Calculated properties

GGA-PBE run on pyrite PdSe2, Co substituting for Pd (CoPd), site fraction 1/8 (remark: doubtful: it includes the strain energy of another functional's geometry) finished: substitution energy = 0.17 eV